Computed values

Formula; Space group; Case; Method; Result
Sn2Pb2SSe3; R3m; -; MACE-MPA-0 (machine-learned potential); lowest optical phonon at the zone centre (negative if imaginary) 19.63 cm⁻¹
BeCd₂Te₃; #156; (0001) plane strained biaxially by +1.2%; evGW0@r2SCAN; calculated band gap 2.19 eV